Simulation summary

We ran r2SCAN meta-GGA on L12 ScGa3 (Pm-3m) (remark: not checked against measurements) and found that its share of the projected density of states at the Fermi level (Sc s orbitals) is 1 %, its share of the projected density of states at the Fermi level (Sc d orbitals) is 33 %, its share of the projected density of states at the Fermi level (Ga s orbitals) is 22 %, its share of the projected density of states at the Fermi level (Ga p orbitals) is 41 % and its share of the projected density of states at the Fermi level (Ga d orbitals) is 2 %.
When AlB2-type scandium diboride is calculated with r2SCAN meta-GGA (remark: not checked against measurements), the share of the projected density of states at the Fermi level (Sc s orbitals) is 2 %, the share of the projected density of states at the Fermi level (Sc p orbitals) is 1 %, the share of the projected density of states at the Fermi level (Sc d orbitals) is 69 %, the share of the projected density of states at the Fermi level (B s orbitals) is 1 % and the share of the projected density of states at the Fermi level (B p orbitals) is 28 %.
We ran r2SCAN meta-GGA on cubic Li2RhAl (No. 216) (remark: not checked against measurements) and found that its share of the projected density of states at the Fermi level (Al p orbitals) is 41 %.
We ran r2SCAN meta-GGA on hexagonal dipalladium silicide (remark: not checked against measurements) and found that its share of the projected density of states at the Fermi level (Si s orbitals) is 7 %, its share of the projected density of states at the Fermi level (Si p orbitals) is 39 %, its share of the projected density of states at the Fermi level (Pd s orbitals) is 4 %, its share of the projected density of states at the Fermi level (Pd p orbitals) is 7 % and its share of the projected density of states at the Fermi level (Pd d orbitals) is 43 %.
When Sc2RuIn (P4/mmm) is calculated with r2SCAN meta-GGA (remark: not checked against measurements), the share of the projected density of states at the Fermi level (In s orbitals) is 2 %, the share of the projected density of states at the Fermi level (In p orbitals) is 24 % and the share of the projected density of states at the Fermi level (In d orbitals) is 1 %.
When LiNi2Si (Fm-3m) is calculated with r2SCAN meta-GGA (remark: not checked against measurements), the share of the projected density of states at the Fermi level (Si p orbitals) is 20 %.
When orthorhombic Al2CuMg (No. 63) is calculated with r2SCAN meta-GGA (remark: not checked against measurements), the share of the projected density of states at the Fermi level (Mg s orbitals) is 11 %, the share of the projected density of states at the Fermi level (Mg p orbitals) is 4 %, the share of the projected density of states at the Fermi level (Al s orbitals) is 10 %, the share of the projected density of states at the Fermi level (Al p orbitals) is 58 %, the share of the projected density of states at the Fermi level (Al d orbitals) is 1 % and the share of the projected density of states at the Fermi level (Cu s orbitals) is 3 %.
When L12 TaRh3 (Pm-3m) is calculated with r2SCAN meta-GGA (remark: not checked against measurements), the share of the projected density of states at the Fermi level (Ta s orbitals) is 3 %, the share of the projected density of states at the Fermi level (Ta p orbitals) is 1 %, the share of the projected density of states at the Fermi level (Ta d orbitals) is 10 %, the share of the projected density of states at the Fermi level (Rh s orbitals) is 3 %, the share of the projected density of states at the Fermi level (Rh p orbitals) is 4 % and the share of the projected density of states at the Fermi level (Rh d orbitals) is 79 %.